DFT results

With r2SCAN+rVV10, we obtain for diamond-type C(111) covered by Na(110) an equilibrium interface separation deq of 2.28 Å.